Crystal & Symmetry & Case & Theory & Remark & Result \\
\hline
amorphous InGaZnO4 (cooled at 3 K/ps) & - & O atom (neighbours Ga at 1.97 Å (which has 5 O), Zn at 2.01 Å (4 O), Zn at 2.09 Å (4 O), In at 2.25 Å (5 O); 2.48 Å from the defect) at an O vacancy holding one H (charge +1; as H on metal; the missing O was bonded to 1 In, 1 Ga and 2 Zn; nearest metals Zn at 1.7 Å, Zn at 1.8 Å, Ga at 2.1 Å, In at 3.0 Å and Zn at 3.2 Å) & LAK ΔSCF on r²SCAN geometries & not checked against measurements; a learned potential made the glass; includes a lasting rearrangement of the glass; without the cell's charged background, about 0.2 eV higher per unit of positive charge & EB(O 1s) − ⟨EB(O 1s, defect-free film)⟩ 0.02 eV \\
metal-insulator-metal stack of amorphous HfO₂ and amorphous SiO₂ with TiN(001) electrodes (oxygen excess of 1.7 nm⁻²) & - & O atom (bonded to 2 Hf at 2.09 to 2.31 Å, 1 Ti at 2.19 Å and 1 La at 2.34 Å; bonded to the added La; 2.1 Å into the amorphous HfO2 from the electrode's outer plane) at La on Hf's site (2.9 Å into the amorphous HfO2 from the electrode's outer plane) in a stack & DFT-r2SCAN & one small model of the interface; includes a wider rearrangement of the stack & net atomic charge of O from Bader analysis of the ground state -1.38 e; occupancy gain of the atom carrying the core hole (states within about ±1 eV of EF) -0.01 \\
aqueous cleavage of the Si-O bond of SiF2-O in the ring SiF2O(SiH2O) (a cluster model of strained SiO2) by F⁻ & - & 3 further explicit waters, etchant at 1 mol/L, associative path & ωB97M-V/SMD//B3LYP-D4 & this method missed its lab check & electronic energy of the reactant complex relative to the isolated reactants -22.2 kJ mol⁻¹; ΔE_elec of the intermediate (adduct) vs. separated reactants -140.4 kJ mol⁻¹; electronic energy change from the isolated reactants to transition state 2 (Si-O bond dissociation) -121.0 kJ mol⁻¹; electronic energy of the post-reaction complex with respect to the separated reactants -211.2 kJ mol⁻¹ \\
Ti-doped m-ZrO₂ (P21/c), 6.25 cat% Ti & - & clamped to the polar phase's (001) plane at +3% biaxial strain, in its own lowest orientation, one quasi-random Zr30Ti2O64 cell & r²SCAN+rVV10 & - & effective coordination number (ECN) of Ti 5.1; mean Ti bond length 1.983 angstrom; effective coordination number (ECN) of Zr 6.6; mean Zr bond length 2.143 angstrom; effective coordination number (ECN) of O 3.3; mean O bond length 2.135 angstrom \\
Li + Sb system (two neutral atoms in free space) & - & lowest electronic state found, relative to the separate atoms & scalar-relativistic CCSD(T) & not checked against measurements & pair interaction energy at an interatomic distance of 0.8 Å 83.47 eV; pair interaction energy at an interatomic distance of 0.9 Å 53.02 eV; pair interaction energy at an interatomic distance of 1 Å 34.61 eV; pair interaction energy at an interatomic distance of 1.1 Å 23.26 eV; pair interaction energy at an interatomic distance of 1.2 Å 16.05 eV; pair interaction energy at an interatomic distance of 1.3 Å 11.30 eV \\
gaseous W(NH2)3⁻ & - & triplet, anion of: triamidotungsten & ωB97X-D3(BJ) & - & distance between the central W atom and a coordinating N atom 1.986 angstrom; bond angle ∠(N–W–N) 120 degrees \\
gas-phase reaction Bi(OEt)3 + H2O → Bi(OH)(OEt)2 + EtOH & - & - & r²SCAN-D4//PBE0-D3(BJ) & not checked against measurements; the saddle lies below the separated products; the barrier from the reactants' complex may be much higher & single-step enthalpy barrier at 298 K from separated reactants -1.9 kJ mol⁻¹ \\
a-SiC:H (42 at.% H, Si₄₀C₄₄H₆₀) & - & reaction Si-Si + NH3 → Si-NH2 + H-Si of one molecule with one Si-Si bond, lowest found in a search over such bonds & rev-vdW-DF2 on r²SCAN+rVV10 geometries & the same calculation in r2SCAN+rVV10 missed its lab check on reaction energies; the glass is a bond-switching model & ΔEr with respect to the isolated gas molecule and the empty glass host (exothermic if < 0) -0.27 eV \\
isolated slab with 2 metal-atom layers built from bulk ferroelectric Pca21 Hf₀.₅Zr₀.₅O₂ in the (111) orientation & - & polar axis c, Hf and Zr in alternate planes, with 1 × (OH⁻ added on the positive face and H⁺ added on the negative face) per 45 Å² cell & r²SCAN+rVV10 & not checked against measurements & surface formation energy (mean of both faces, relative to the crystal and free H2O at 0 K) 1.21 J m-2; E_form from bulk monoclinic P21/c and free molecular H₂O at 0 K 895.2 meV per cation; E(parent bulk) − E(monoclinic P21/c bulk) 38.7 meV per cation; formation energy per pair of surface charges from the clean film and H₂O (negative when energetically favoured) -1.815 eV \\
amorphous In-Ga-Zn oxide (In:Ga:Zn = 4:1:1) & - & O atom (bonded to 4 In; 3.44 Å from the defect) at an O vacancy (charge +2; the missing O was bonded to 3 In and 1 Zn; nearest metals In at 2.4 Å, In at 2.6 Å, Zn at 2.6 Å, In at 2.7 Å and In at 3.3 Å) & LAK on r²SCAN geometries & such values missed their lab check; a learned potential made the glass & NQCC C_Q for ¹⁷O 3.11 MHz \\
Ru(0001) with 4.0 F per nm² on its terrace & - & etch step *RuOF2 + *F → RuOF3(g) (the Ru is an adatom, and takes F from the terrace), 1.01 nm² cell & r²SCAN+rVV10 & not checked against measurements; other bonds change too; the open-shell product is less sure & overall barrier including desorption (largest rise from any state to a later one) 5.04 eV \\
YNi4P2 & P42/mnm & r2SCAN structure & DFT-PBEsol & - & ρλ along the a axis at constant λ 19.7 ×10⁻¹⁶ Ω m²; (ρ₀λ)_c, constant mean free path 12.5 ×10⁻¹⁶ Ω m²; ρ0λ from the directionally averaged conductivity in the constant-mean-free-path approximation 16.5 ×10⁻¹⁶ Ω m² \\